Fe3CoGa in R-3m, (10-11) surface; r²SCAN; surface energy 2.40 J/m2
GdCo3B2 in P6/mmm, (10-11) surface; r²SCAN; work function 3.84 eV
hexagonal zinc metatitanate, interstitial oxygen; r²SCAN, against HSE06's band edges; defect's donor level, below the conduction-band bottom 3.66 eV; defect's acceptor level, above the valence-band top 2.65 eV; defect's deepest level, from the nearer band edge 2.12 eV
distorted-rutile niobium dioxide in I4₁/a, chlorine interstitial defect; r²SCAN (remark: with the framework broken); binding energy of one added Cl atom -2.26 eV